Crystal	Symmetry	System	Theory	Remark	Result
Mn2VCr3W2O16	Imm2	-	DFT-PBEsol	not the ground state	volume 10.0 Å³/atom
SnZrS3Se	P1, triclinic	W-on-Sn substitution (5-fold site), sublattice concentration 1/4	r²SCAN+rVV10	-	ΔE_sub 0.07 eV
ZnHf5(0 1 0)	Cmmm, orthorhombic	6.5 Å thick film	PET-OMat-S (machine-learned potential)	-	E_surf 1.76 J/m²
ZnS	Cm, monoclinic	Se-on-Zn substitution (site 2 of 5), sublattice concentration 1/15	DFT-HSE06	-	ΔE_sub 4.05 eV